{"compound": "amorphous InGaZnO4", "system": "O atom (bonded to 1 In and 2 Ga; 2.93 Å from the defect) at interstitial H (charge +1; as a hydroxyl; nearest metals In at 2.3 Å, Ga at 2.4 Å, In at 2.5 Å, Ga at 2.6 Å and Ga at 2.9 Å)", "method": "r2SCAN meta-GGA", "remark": "not checked against measurements; a learned potential made the glass; without the cell's charged background, about 0.2 eV higher per unit of positive charge; with the core hole its sign may differ", "initial-state ΔBE(O 1s) vs. the O mean in the defect-free film [eV]": -0.06, "O 1s binding energy shift without final-state effects, relative to the same atom in the absence of the defect [eV]": 0.04}